First-principles data

Q: What does PBE+D3(BJ) give for a freestanding sheet of BiInSb2Te6 (in-plane εxx = εyy = -1.2%) (remark: doubtful)?
A: The EA is 4.51 eV.

Q: What does LDA give for a freestanding sheet of InCl3?
A: The EA is 4.79 eV.

Q: What does PBEsol give for a sheet of Ge2MoCrTe6 (+2% biaxial strain in its plane)?
A: The EA is 4.80 eV.

Task: estimate the HSE06@PBE result for a freestanding sheet of SbAsN2 (in-plane εxx = εyy = +0.75%).
Answer: EA 2.74 eV

Q: What does SCAN give for a sheet of HfSSe (+1.6% uniaxial strain along a shortest lattice vector, other dimensions held)?
A: The EA is 5.01 eV.

Task: estimate the LDA result for a freestanding sheet of SnSe2 (in the SnS2 lattice).
Answer: EA 5.12 eV

Task: estimate the PBE result for a freestanding sheet of ordered PtSe1.5S0.5.
Answer: EA 4.33 eV

Task: estimate the r²SCAN result for a freestanding sheet of Sc2SeTe2.
Answer: EA 4.93 eV